DFT results

[ensemble Monte Carlo (on r2SCAN's valleys corrected by HSE06, with an input set by hand)] K2GeAs2 (Ibam), bands: hse06, direction: fastest, kelvin: 300, field: 40, length: 50, mass: 0.4 (remark: with an input chosen by hand, with couplings borrowed from higher states): drift velocity of electrons at 40 kV/cm = 0.24 10⁷ cm/s, mean energy of electrons at 40 kV/cm = 0.0437 eV, mean velocity of electrons over their first 50 nm at 40 kV/cm = 0.22 10⁷ cm/s, electron mobility along the field by Monte Carlo = 61 cm²/(V s)